Simulation summary

Compound & Space group & Method & Result \\
\hline
V6Ge2P & No. 189 & r2SCAN & states at the Fermi level per eV per atom of its element (V 3d) 0.95; states at the Fermi level per eV per atom of its element (Ge 4s) 0.008; states at the Fermi level per eV per atom of its element (Ge 4p) 0.15; states at the Fermi level per eV per atom of its element (P 3p) 0.053 \\
rubidium lithium lead oxide Rb2Li14Pb3O14 & No. 71 & r2SCAN & shear modulus 45.6 GPa; Young's modulus 115 GPa; Poisson ratio 0.26; density 4.98 g/cm³; hydrostatic bulk modulus 79.0 GPa; universal anisotropy index 0.15 \\